{"compound": "Ru", "space_group": "Fm3̄m", "system": "shear plane (110), shear direction [11̄0], remaining stresses zero", "method": "r2SCAN meta-GGA", "remark": "past the first instability in r2SCAN", "effective elastic constant of the slowest sound wave at shear strain γ = 14% [GPa]": 126.6, "effective elastic constant of the slowest sound wave at shear strain γ = 24.5% [GPa]": 42.4}